Calculated properties

formula & symmetry & system & functional & remark & result \\
\hline
chalcopyrite cadmium germanium diarsenide & - & Co at an interstitial site & the study of a defect (r²SCAN, against HSE06's band edges) & - & defect formation energy (DFE) with EF at the center of the band gap, under defect-favoring growth conditions 2.04 eV; interstitial E_f at EF = Eg/2 (elemental chemical potential) 1.58 eV \\
Ti4ZnN3 & P63/mmc, no. 194 & - & DFT (LDA) & - & compression modulus 216 GPa \\
Pr3SbO7 & Cmcm, no. 63 & - & hybrid DFT (HSE06) & without spin-orbit coupling & smallest vertical energy difference, up to 5 eV, between the electron band and the next band near the conduction band edge in HSE06 1.15 eV \\
SrPdIn4 & Cmcm & - & r²SCAN+rVV10 & - & particle elongation (Gibbs–Wulff construction) 1; equilibrium morphology flatness 1.017; proportion of the equilibrium particle surface occupied by the dominant facet type 33 %; area-weighted mean surface energy from the Wulff construction 0.94 J/m²; E_form (5 nm NP) -0.381 eV per atom; Wadell sphericity of the Wulff polyhedron 0.96 \\
Y3PdGe3 & C2/m & (20-1) surface & DFT (r2SCAN) & - & non-dissociative H2 adsorption energy with the r2SCAN functional -0.21 eV \\
HgNi2Sm2 & Cmmm, no. 65 & (010) slab & DFT (r2SCAN) & - & OH adsorption energy (r2SCAN) -1.84 eV; r²SCAN ΔE_ads(Cl) -2.76 eV; ΔE(Cl*) − ΔE(OH*) computed with r2SCAN -0.922 eV \\
Mo2MgO4 & I-4m2, no. 119 & - & DFT (r2SCAN) & - & density ρ 6.23 g/cc; energy relative to competing phases 154 meV per atom; atomisation energy per atom 5.58 eV per atom \\
Zn2Ni9Y & P4/mbm, no. 127 & (001) slab & DFT (r2SCAN) & on the Ni side of (001), with the saddle 0.75 eV below the gas & activation barrier Ea for dissociative adsorption of H2S(g) calculated with the r2SCAN functional 0.00 eV \\